First-principles data

Σ3 (22-1)/(001)[1-10] ATGB in CsCl-type IrAl by PBEsol + Landauer transport (remark: the same calculation in r2SCAN missed its lab check on pure metals' clean boundaries) → RA product 8.38 fΩ m², electron reflection coefficient R (mean), (22-1) side incidence 73.0 %, electron reflection coefficient R (mean), (001) side incidence 74.4 %, Landauer–Büttiker conductance per unit area 0.08789 ×10¹⁵ S/m²
bare Co(0001) slab, reaction Ru(EtCp)2 → C14H17Ru* + H* (by C-H scission; Ru(EtCp)2 = bis(ethylcyclopentadienyl)ruthenium) at a full inhibitor layer of 3-hexyne (bound by hexyne → C6H9* + ½ H2; 3.4 per nm²), less one molecule per cell,, surface cell area 1.47 nm² by r²SCAN+rVV10 (remark: not checked against measurements) → ΔE<sub>TS</sub> (vs. separated reactants) 0.20 eV, activation energy from the adsorbed state 1.02 eV, increase in TS energy caused by the inhibitor, relative to the uninhibited surface, each at its best site 0.82 eV, ΔE<sub>rxn</sub> (separated reactants → adsorbed products) -0.47 eV